At the B3LYP-D4/C-PCM with 12 explicit outer waters level, the water-solvated [Ce(C10H12N2O8)(H2O)2] complex (dodecahedral, singlet, ligand bound by 2 amine N and 4 carboxyl O; ligand, in any protonation state: ethylenediaminetetraacetate) shows a Ce–O(ligand carboxyl) bond distance (mean) of 2.293 Å, an average Ce–N(amine) bond length of 2.707 Å, an average Ce–OH₂ bond length of 2.428 Å, a hydrogen-bond number N_HB (donor: solute, acceptor: outer waters) of 4 and a n_HB accepted from outer-shell waters of 7.
According to r²SCAN, CoSi2 (cobalt disilicide) in Fm-3m (fluorite, sheared on the (110) plane in the [001] direction, all other stresses relaxed to zero) has a bond length d of the most stretched Si–Si pair at a shear strain of 0% of 2.656 Å, a bond length d of the most stretched Si–Si pair at a shear strain of 1.4% of 2.673 Å, a bond length d of the most stretched Si–Si pair at a shear strain of 3.5% of 2.702 Å, a bond length d of the most stretched Si–Si pair at a shear strain of 7% of 2.759 Å and a bond length d of the most stretched Si–Si pair at a shear strain of 10.5% of 2.825 Å.
At the r2SCAN molecular dynamics level, the recoil ejection of HfCl from the surface of initially bare amorphous HfO2, then modified (O replaced by 2 Cl: 2.5 per nm²) (kick along the outward normal to the group HfCl as a whole with ligands that it shared with its neighbours, which has 3 Hf-O, 3 Hf-Cl and 1 Cl-Hf bonds to the surface and whose Hf lies 3.63 Å below the highest atom, 1.19 nm² cell at 0 K, one trajectory after a recoil of 19.79 eV) (remark: may be off, as the trajectory didn't conserve energy well; a learned potential made the glass) shows a potential energy change at 130.42 fs of 12.32 eV, a potential energy change at 163.42 fs of 13.25 eV, a potential energy change at 211.41 fs of 13.75 eV, a potential energy change at 256.41 fs of 13.76 eV, a potential energy change at 315.03 fs of 12.45 eV and a potential energy change at 361.02 fs of 11.55 eV.
According to r2SCAN+rVV10//rev-vdW-DF2, adsorbed SiH2I2 → adsorbed SiH2I + adsorbed I on Co/Si-terminated CoSi(100) bearing 2.6 acac ligands per nm² (1.56 nm² cell, acac: acetylacetonate) (remark: the same calculation in rev-vdW-DF2 missed its lab check on clean surfaces' barriers; the slab's lower magnetic state isn't used) has an energy of the activated complex relative to the reactant in the gas phase of -0.90 eV.